Calculated properties

Compound, Symmetry, Functional, Remark, Result
Cs3TeO4F, P-43m, WC, doubtful: it includes the strain energy of another functional's geometry, formation energy -1.72 eV/atom
V3W, Fm-3m, DFT-r2SCAN, without LO-TO splitting, highest zone-center phonon 285 cm-1
Pt2AsTe, P-6m2, mBEEF, -, formation energy -0.31 eV/atom
magnesium aluminum nitride (Mg3AlN3), P4/mmm, DFT-r2SCAN, -, volume 11.8 Å³/atom